Relaxed structures from a DFT study of Me-amd adsorbed on Si-terminated NiSi2(111) precovered with 5.2 CH3 per nm²

They can include metastable forms and reference structures, such as a clean host or a free molecule. Learned potentials proposed many of the starting structures, and made any amorphous part.

A slab (C10H27N2Ni36Si72), relaxed in rev-vdW-DF2 with the first 54 atoms held:
147
Lattice="11.5344 0 0 -5.7672 9.9891 0 0 0 27.5" pbc="T T F"
Si 0 2.22 6
Si 3.845 2.22 6
Si 7.69 2.22 6
Si -1.922 5.55 6
Si 1.922 5.55 6
Si 5.767 5.55 6
Si -3.845 8.879 6
Si 0 8.879 6
Si 3.845 8.879 6
Ni 1.922 1.11 6.785
Ni 5.767 1.11 6.785
Ni 9.612 1.11 6.785
Ni 0 4.44 6.785
Ni 3.845 4.44 6.785
Ni 7.69 4.44 6.785
Ni -1.922 7.769 6.785
Ni 1.922 7.769 6.785
Ni 5.767 7.769 6.785
Si 0 0 7.57
Si 3.845 0 7.57
Si 7.69 0 7.57
Si -1.922 3.33 7.57
Si 1.922 3.33 7.57
Si 5.767 3.33 7.57
Si -3.845 6.659 7.57
Si 0 6.659 7.57
Si 3.845 6.659 7.57
Si 1.922 1.11 9.139
Si 5.767 1.11 9.139
Si 9.612 1.11 9.139
Si 0 4.44 9.139
Si 3.845 4.44 9.139
Si 7.69 4.44 9.139
Si -1.922 7.769 9.139
Si 1.922 7.769 9.139
Si 5.767 7.769 9.139
Ni 0 0 9.924
Ni 3.845 0 9.924
Ni 7.69 0 9.924
Ni -1.922 3.33 9.924
Ni 1.922 3.33 9.924
Ni 5.767 3.33 9.924
Ni -3.845 6.659 9.924
Ni 0 6.659 9.924
Ni 3.845 6.659 9.924
Si 0 2.22 10.709
Si 3.845 2.22 10.709
Si 7.69 2.22 10.709
Si -1.922 5.55 10.709
Si 1.922 5.55 10.709
Si 5.767 5.55 10.709
Si -3.845 8.879 10.709
Si 0 8.879 10.709
Si 3.845 8.879 10.709
Si -1.89 3.313 12.293
Si 1.948 3.296 12.285
Si 5.806 3.307 12.296
Si 0.031 6.643 12.294
Si -3.803 6.662 12.301
Si 3.885 6.652 12.285
Si -5.738 9.971 12.28
Si -1.904 9.953 12.3
Si 1.954 9.972 12.293
Ni 0.029 2.193 13.026
Ni 3.87 2.178 13.022
Ni -1.877 5.534 13.046
Ni 1.954 5.529 13.013
Ni 5.816 5.548 13.021
Ni 0.037 8.851 13.045
Ni 3.881 8.865 13.026
Ni 7.734 2.196 13.052
Ni -3.837 8.875 13.087
Si 3.888 4.415 13.713
Si 5.798 1.085 13.788
Si 9.658 1.081 13.83
Si 0.036 4.407 13.817
Si 7.728 4.428 13.788
Si -1.898 7.757 13.816
Si 1.967 7.751 13.812
Si 1.946 1.106 13.89
Si 5.783 7.751 13.886
Si 1.987 5.506 15.417
Si 0.034 2.196 15.459
Si 3.91 2.153 15.475
Si 7.758 2.187 15.515
Si -1.844 5.54 15.53
Si 5.859 5.524 15.472
Si 0.053 8.826 15.529
Si -3.841 8.877 15.545
Si 3.878 8.853 15.459
Ni 3.95 4.378 15.929
Ni 5.835 1.059 16.033
Ni 7.774 4.419 16.032
Ni 9.671 1.068 16.091
Ni 0.085 4.413 16.075
Ni 1.982 7.7 16.066
Ni -1.899 7.764 16.059
Ni 1.955 1.15 16.185
Ni 5.752 7.718 16.179
Si -1.859 3.307 16.925
Si 5.837 3.296 16.863
Si 2.073 3.468 16.935
Si 3.806 6.466 16.918
Si -3.795 6.627 16.948
Si 1.969 9.936 16.93
Si -1.865 9.971 16.943
Si 0.045 6.629 16.955
Si -5.737 9.971 16.96
N 2.324 3.952 18.742
N 3.524 6.038 18.728
C 9.583 3.226 18.829
C 5.774 3.373 18.768
C 1.943 9.947 18.844
C 3.917 0.019 18.85
C 0.025 6.617 18.873
C -3.773 6.654 18.857
H 4.315 7.965 18.927
H 1.084 2.283 18.97
H 8.718 2.617 19.127
H 4.921 2.791 19.146
H 5.655 4.418 19.086
H 7.23 0.872 19.221
H 3.864 1.06 19.197
H -1.05 2.742 19.228
H 6.697 2.979 19.215
H -0.422 5.681 19.239
H -2.773 6.409 19.241
H 1.057 6.684 19.247
H -4.051 7.662 19.204
H 1.379 9.08 19.217
H -2.726 9.467 19.24
H 2.971 9.902 19.23
H -2.06 4.227 19.27
C 2.99 4.96 19.345
H 7.041 5.93 19.265
H -0.551 7.464 19.268
H -0.933 9.557 19.254
C 1.654 2.968 19.614
C 4.056 7.12 19.58
H 4.981 6.826 20.103
H 2.368 2.349 20.18
H 0.962 3.458 20.315
H 3.311 7.461 20.314
C 3.106 4.902 20.851
H 3.16 3.87 21.209
H 3.995 5.428 21.208
H 2.225 5.372 21.322

A slab (C10H27N2Ni36Si72), relaxed in rev-vdW-DF2 with the first 54 atoms held:
147
Lattice="11.5344 0 0 -5.7672 9.9891 0 0 0 27.5" pbc="T T F"
Si 0 2.22 6
Si 3.845 2.22 6
Si 7.69 2.22 6
Si -1.922 5.55 6
Si 1.922 5.55 6
Si 5.767 5.55 6
Si -3.845 8.879 6
Si 0 8.879 6
Si 3.845 8.879 6
Ni 1.922 1.11 6.785
Ni 5.767 1.11 6.785
Ni 9.612 1.11 6.785
Ni 0 4.44 6.785
Ni 3.845 4.44 6.785
Ni 7.69 4.44 6.785
Ni -1.922 7.769 6.785
Ni 1.922 7.769 6.785
Ni 5.767 7.769 6.785
Si 0 0 7.57
Si 3.845 0 7.57
Si 7.69 0 7.57
Si -1.922 3.33 7.57
Si 1.922 3.33 7.57
Si 5.767 3.33 7.57
Si -3.845 6.659 7.57
Si 0 6.659 7.57
Si 3.845 6.659 7.57
Si 1.922 1.11 9.139
Si 5.767 1.11 9.139
Si 9.612 1.11 9.139
Si 0 4.44 9.139
Si 3.845 4.44 9.139
Si 7.69 4.44 9.139
Si -1.922 7.769 9.139
Si 1.922 7.769 9.139
Si 5.767 7.769 9.139
Ni 0 0 9.924
Ni 3.845 0 9.924
Ni 7.69 0 9.924
Ni -1.922 3.33 9.924
Ni 1.922 3.33 9.924
Ni 5.767 3.33 9.924
Ni -3.845 6.659 9.924
Ni 0 6.659 9.924
Ni 3.845 6.659 9.924
Si 0 2.22 10.709
Si 3.845 2.22 10.709
Si 7.69 2.22 10.709
Si -1.922 5.55 10.709
Si 1.922 5.55 10.709
Si 5.767 5.55 10.709
Si -3.845 8.879 10.709
Si 0 8.879 10.709
Si 3.845 8.879 10.709
Si -1.891 3.307 12.294
Si 1.95 3.296 12.296
Si 5.808 3.303 12.29
Si 0.031 6.643 12.29
Si 3.887 6.648 12.286
Si -3.8 6.655 12.304
Si -5.743 9.967 12.297
Si -1.909 9.954 12.302
Si 1.947 9.971 12.28
Ni 0.025 2.19 13.038
Ni 3.881 2.178 13.023
Ni 7.73 2.192 13.042
Ni -1.877 5.529 13.049
Ni 1.958 5.534 13.021
Ni 5.822 5.538 13.012
Ni 0.03 8.855 13.035
Ni 3.867 8.864 13.021
Ni -3.838 8.864 13.095
Si 3.893 4.414 13.724
Si 5.804 1.08 13.815
Si 9.653 1.078 13.842
Si 0.04 4.41 13.81
Si 7.728 4.416 13.795
Si -1.891 7.754 13.813
Si 1.954 7.753 13.822
Si 1.952 1.102 13.872
Si 5.769 7.746 13.868
Si 1.999 5.514 15.423
Si 0.038 2.186 15.512
Si 3.928 2.156 15.478
Si 7.753 2.176 15.478
Si -1.843 5.522 15.533
Si 5.869 5.513 15.463
Si 0.029 8.824 15.478
Si 3.864 8.851 15.455
Si -3.856 8.867 15.592
Ni 3.963 4.382 15.944
Ni 7.779 4.399 16.041
Ni 5.843 1.048 16.072
Ni 1.978 1.142 16.147
Ni 9.662 1.063 16.11
Ni 0.1 4.412 16.067
Ni -1.919 7.745 16.057
Ni 1.958 7.716 16.089
Ni 5.732 7.707 16.136
Si -1.852 3.304 16.929
Si 5.846 3.292 16.88
Si 2.081 3.442 16.922
Si 3.793 6.463 16.936
Si 0.03 6.629 16.943
Si 7.714 6.613 16.945
Si 1.973 9.937 16.924
Si -1.86 9.956 16.944
Si -5.73 9.952 16.991
N 2.371 3.864 18.738
N 3.304 6.07 18.715
C -1.821 3.31 18.836
C 5.818 3.287 18.788
C -1.678 9.892 18.842
C -0.027 6.621 18.858
C 7.599 6.629 18.853
H 3.419 8.143 18.908
C -5.7 9.927 18.906
H 1.417 2.033 18.958
H 4.877 2.846 19.145
H -0.748 9.358 19.087
H 6.653 2.681 19.17
H 8.881 2.707 19.229
H -0.876 2.882 19.196
H -1.902 4.335 19.222
H 5.904 4.31 19.183
H 0.446 5.707 19.244
H 6.596 6.289 19.152
H -1.068 6.657 19.208
H 0.506 7.5 19.25
H -3.793 7.65 19.233
H -0.41 0.838 19.319
H 4.164 0.917 19.255
C 2.922 4.937 19.34
H -3.191 5.967 19.317
H 5.281 9.055 19.267
H -2.522 9.372 19.32
H -4.668 9.858 19.28
C 1.898 2.775 19.604
C 3.498 7.259 19.559
H 2.718 2.261 20.13
H 4.483 7.272 20.054
H 1.167 3.133 20.346
H 2.709 7.345 20.32
C 3.085 4.878 20.841
H 3.362 3.87 21.165
H 3.861 5.567 21.186
H 2.143 5.142 21.353

A slab (C10H27N2Ni36Si72), relaxed in rev-vdW-DF2 with the first 54 atoms held:
147
Lattice="11.5344 0 0 -5.7672 9.9891 0 0 0 27.5" pbc="T T F"
Si 0 2.22 6
Si 3.845 2.22 6
Si 7.69 2.22 6
Si -1.922 5.55 6
Si 1.922 5.55 6
Si 5.767 5.55 6
Si -3.845 8.879 6
Si 0 8.879 6
Si 3.845 8.879 6
Ni 1.922 1.11 6.785
Ni 5.767 1.11 6.785
Ni 9.612 1.11 6.785
Ni 0 4.44 6.785
Ni 3.845 4.44 6.785
Ni 7.69 4.44 6.785
Ni -1.922 7.769 6.785
Ni 1.922 7.769 6.785
Ni 5.767 7.769 6.785
Si 0 0 7.57
Si 3.845 0 7.57
Si 7.69 0 7.57
Si -1.922 3.33 7.57
Si 1.922 3.33 7.57
Si 5.767 3.33 7.57
Si -3.845 6.659 7.57
Si 0 6.659 7.57
Si 3.845 6.659 7.57
Si 1.922 1.11 9.139
Si 5.767 1.11 9.139
Si 9.612 1.11 9.139
Si 0 4.44 9.139
Si 3.845 4.44 9.139
Si 7.69 4.44 9.139
Si -1.922 7.769 9.139
Si 1.922 7.769 9.139
Si 5.767 7.769 9.139
Ni 0 0 9.924
Ni 3.845 0 9.924
Ni 7.69 0 9.924
Ni -1.922 3.33 9.924
Ni 1.922 3.33 9.924
Ni 5.767 3.33 9.924
Ni -3.845 6.659 9.924
Ni 0 6.659 9.924
Ni 3.845 6.659 9.924
Si 0 2.22 10.709
Si 3.845 2.22 10.709
Si 7.69 2.22 10.709
Si -1.922 5.55 10.709
Si 1.922 5.55 10.709
Si 5.767 5.55 10.709
Si -3.845 8.879 10.709
Si 0 8.879 10.709
Si 3.845 8.879 10.709
Si -1.893 3.311 12.277
Si 1.952 3.309 12.291
Si 5.8 3.31 12.294
Si -3.826 6.643 12.289
Si 0.04 6.64 12.289
Si 3.876 6.64 12.305
Si -5.756 9.971 12.299
Si -1.892 9.977 12.292
Si 1.976 9.971 12.302
Ni 0.024 2.209 13.034
Ni 3.877 2.201 13.046
Ni 7.731 2.208 13.037
Ni -1.892 5.523 13.017
Ni 1.953 5.524 13.037
Ni 5.801 5.526 13.037
Ni -3.831 8.87 13.012
Ni 0.052 8.868 13.016
Ni 3.879 8.841 13.098
Si -1.892 7.758 13.715
Si 1.942 1.093 13.795
Si 5.814 1.093 13.793
Si 9.647 1.089 13.83
Si 0.033 4.421 13.834
Si 3.878 4.428 13.803
Si 7.723 4.421 13.833
Si 1.946 7.735 13.869
Si 5.813 7.735 13.873
Si -1.868 5.528 15.403
Si 0.035 2.202 15.479
Si 3.897 2.18 15.513
Si 7.762 2.195 15.479
Si 1.98 5.495 15.506
Si 5.827 5.492 15.507
Si -3.811 8.878 15.469
Si 0.071 8.875 15.476
Si 3.904 8.803 15.592
Ni -1.87 7.798 15.927
Ni 1.954 1.094 16.038
Ni 5.837 1.091 16.038
Ni 3.904 4.391 16.048
Ni 9.669 1.06 16.087
Ni 0.024 4.431 16.11
Ni 7.777 4.424 16.106
Ni 1.923 7.698 16.146
Ni 5.88 7.691 16.149
Si -1.867 3.287 16.942
Si 1.964 3.294 16.924
Si 5.837 3.291 16.926
Si -3.6 6.639 16.921
Si -0.132 6.646 16.927
Si -1.873 9.969 16.875
Si 1.963 9.961 16.949
Si 3.899 6.593 16.967
Si -5.697 9.955 16.958
N -3.07 6.622 18.731
N -0.664 6.7 18.738
C 5.886 3.24 18.835
C 1.927 3.303 18.832
C -1.93 9.914 18.783
C -0.013 0.037 18.867
C 7.791 0.117 18.854
C 3.838 6.482 18.874
H 6.436 7 18.948
H 1.321 7.274 18.963
H 8.085 1.142 19.122
H -2.759 9.267 19.103
H 3.674 0.93 19.198
H -0.371 1.029 19.182
H 5.256 2.425 19.219
H 1.195 2.564 19.187
H 6.923 3.068 19.16
H 1.614 4.293 19.191
H 2.975 5.88 19.178
H 5.05 9.271 19.246
H -0.991 9.508 19.187
H 2.915 3.069 19.256
H 5.533 4.187 19.264
H 4.734 5.986 19.264
C -1.868 6.611 19.34
H 3.76 7.478 19.337
H 2.769 9.415 19.274
H -4.793 9.842 19.314
H 1.045 9.889 19.303
C 7.275 6.711 19.594
C 0.497 6.945 19.609
H 7.035 5.747 20.07
H 0.819 6.037 20.145
H 0.302 7.743 20.341
H -4.155 7.487 20.367
C -1.869 6.492 20.848
H -2.724 5.904 21.194
H -0.96 6.003 21.207
H -1.929 7.485 21.327
